First-principles data

According to LDA, hexagonal diamond Sn (remark: doubtful) has a density of states N(E) averaged over approximately EF ± 0.2 eV of 0.064 states/eV per atom.